Q: What does PBEsol give for SnAuSb (space group P3m1) (under 3 GPa pressure)?
A: The D(E) averaged from about 0.2 eV below to about 0.2 eV above E_F is 0.419 states/eV per atom and the average Fermi velocity is 11.59 10⁵ m/s.

Task: estimate the WC result for Zn2Pt2Rh2VNb (space group C222).
Answer: D(E) averaged from about 0.2 eV below to about 0.2 eV above E_F 0.543 states/eV per atom, spin polarisation in the vicinity of the Fermi level 39.10 % and maximum local spin moment 0.582 Bohr magnetons

Q: What does PBEsol give for Ti3CuRh2 (space group P4/mmm)?
A: The D(E) averaged from about 0.2 eV below to about 0.2 eV above E_F is 1.108 states/eV per atom.

Task: estimate the r²SCAN result for Ag2CuSr3As3 (space group R32) ((10-10) in-plane biaxial strain of -3%, no out-of-plane cell relaxation).
Answer: D(E) averaged from about 0.2 eV below to about 0.2 eV above E_F 0.133 states/eV per atom, strain energy 19.76 meV atom⁻¹ and avg. in-plane stress (+ = tension) -4.649 GPa

Task: estimate the r²SCAN result for Cu2HfY (space group P4/mmm) (lattice fixed to that of YHfZn2).
Answer: D(E) averaged from about 0.2 eV below to about 0.2 eV above E_F 0.913 states/eV per atom, average Fermi velocity 3.014 10⁵ m/s, intraband plasma frequency ω_p (isotropic average) 4.034 eV, bare in-plane plasma frequency ω_p,ab 4.534 eV, ħω_p,c 2.779 eV and ρ_0λ averaged over transport directions 13.16 10⁻¹⁶ Ω m²

Task: estimate the HISS result for Cr2NbC2 (space group R-3m) (+1.5% strain along [1-100], no Poisson relaxation) (remark: doubtful: a control may not isolate what it is meant to, or may not be quite as described).
Answer: D(E) averaged from about 0.2 eV below to about 0.2 eV above E_F 0.573 states/eV per atom, strain energy 0.706 meV atom⁻¹ and uniaxial normal stress (compression negative) 6.836 GPa

Q: What does SCAN give for Pd2Nb (space group I4/mmm)?
A: The D(E) averaged from about 0.2 eV below to about 0.2 eV above E_F is 0.507 states/eV per atom and the average Fermi velocity is 4.246 10⁵ m/s.

Q: What does OFR2 give for InSi2 (space group R-3m)?
A: The D(E) averaged from about 0.2 eV below to about 0.2 eV above E_F is 0.256 states/eV per atom and the average Fermi velocity is 11.70 10⁵ m/s.

Q: What does r²SCAN+rVV10 give for GaZnNi (space group Amm2)?
A: The D(E) averaged from about 0.2 eV below to about 0.2 eV above E_F is 0.377 states/eV per atom.

Q: What does r²SCAN give for PbNiRuCd (space group F-43m)?
A: The D(E) averaged from about 0.2 eV below to about 0.2 eV above E_F is 0.634 states/eV per atom and the average Fermi velocity is 4.062 10⁵ m/s.

Task: estimate the HSE12 result for Mo2Co3Ni (space group P-6m2).
Answer: D(E) averaged from about 0.2 eV below to about 0.2 eV above E_F 0.541 states/eV per atom, spin polarisation in the vicinity of the Fermi level -32.09 % and maximum local spin moment 2.322 Bohr magnetons

Q: What does HSEsol give for Sn2Ag (space group Fm-3m) (-1.6% (111) biaxial strain)?
A: The D(E) averaged from about 0.2 eV below to about 0.2 eV above E_F is 0.395 states/eV per atom and the avg. in-plane stress (+ = tension) is 1.540 GPa.